PET-OMAD-S (machine-learned potential) run on GaAl2As2Sb (space group Imm2), +1.2% biaxial strain in the (010) plane finished: E_strained − E_unstrained = 2.794 meV atom⁻¹, average of the two in-plane principal stresses (tension taken as positive) = 1.487 GPa